DFT results

[r2SCAN with semicore states] a-InGaZnO₄ (low density, 5.24 g/cc), In atom (bonded to 5 O at 2.11 to 2.18 Å), quenched structure 8, no defects (remark: such values missed their lab check, which had only other elements; a learned potential made the glass): quadrupole coupling constant C_Q of ¹¹⁵In = 282 MHz